Simulation summary

[PET-OMAD-S (machine-learned potential)] CuZnS2 [P-4m2]: bulk modulus = 81 GPa
[MACE-MPA-0 (machine-learned potential)] ZrHf3O8 [C222]: bulk modulus = 162 GPa
[PET-OMat-S (machine-learned potential)] Fe2TeSe3 [Pm]: bulk modulus = 128 GPa
[Stillinger-Weber (force field)] Zn6SeS2Te3 [P31m]: bulk modulus = 89 GPa
[PET-OMAD-S (machine-learned potential)] TaNbP2 [Pmm2]: bulk modulus = 189 GPa
[MACE-MPA-0 (machine-learned potential)] Ba4BiAsSb2O12 [I4/mmm]: bulk modulus = 120 GPa
[DFT (PBEsol)] Sn6SiGeO16 [Immm]: bulk modulus = 205 GPa
[GFN1-xTB (tight binding)] GeC3 [P-4m2]: bulk modulus = 291 GPa